Simulation summary

## orthorhombic ScCuSTe [Pmm2, No. 25], substitutional lead on the scandium site (Pb_Sc), 1 in every 8 substituted
DFT (LDA) results
remark: doubtful: it includes the strain energy of another functional's geometry
energy of substitution: 4.47 eV

## cubic Sr₂HfSiO₆ [Fm-3m, No. 225], (110) surface, 5.5 Å thick
DFT-PBEsol results
electron affinity (EA): 3.21 eV

## SC16 GaAs [Pa-3, No. 205], substitutional tin on the arsenic site (Sn_As), 1 in every 16 substituted
DFT (LDA) results
unit-cell parameter a: 6.914 Å
average distance from the impurity site to the 4 nearest atoms: 2.591 Å
lattice volume change on a per-atom basis: 1.042 %

## NiB [Cmcm], (100) surface, 4.3 Å film
MACE-MPA-0 (machine-learned potential) results
surface energy: 2.43 J/m2

## monoclinic TaWS₂Se₂ [Pm, No. 6], nanosheet, 2-layer slab
PBE+D3(BJ) results
remark: doubtful
work function: 5.50 eV

## A-type Y₂O₃, (11-20) surface, 7.3 Å thick
MACE-MPA-0 (machine-learned potential) results
surface energy: 1.35 J/m2
lab value: Y2O3 (cubic, Ia-3): mean surface energy 1.66 J/m² (surface enthalpy)

## trigonal CdTe [P3m1, No. 156], neutral tellurium-site vacancy (V_Te), calculated in a cell of 36 atoms
PBE0@PBE results
computed largest energy gap near the Fermi level: 2.655 eV
computed energy gap between occupied and unoccupied states: 2.655 eV
lab value: undoped CdTe (sphalerite, F-43m): band gap 1.5 eV (at Γ)

## trigonal W₂Mo₂Se₇Te [P3m1, No. 156], neutral tungsten-site vacancy (V_W) (site 2 of 2), 36 atoms per supercell, pure elements as reference
DFT-PBEsol results
remark: doubtful: it includes the strain energy of another functional's geometry
energy of formation: 4.92 eV